Calculated properties

A surface Ga atom (bonded to 3 O, and to Cl of the adsorbate; 1.9 Å below the adsorbate-free surface's top heavy atom) beside reacted SiH2Cl2 (split into ClH2Si (on O and Zn) and Cl (on Ga)) on pristine am-InGaZnO4 surface (coverage 0.86 per nm²) was studied in HSE06 ΔSCF on r2SCAN+rVV10 geometries (remark: its lab check passed, but had no case like this; one small patch, and a learned potential made the glass; other products may be lower), where its E_B(Ga 2p3/2) − E_B(substrate Ga 2p3/2) equals 0.30 eV.